Computed values

Calculations on Hf₂CSn (R3m) with MACE-MPA-0 (machine-learned potential) yield a V/N of 17.6 A^3/atom.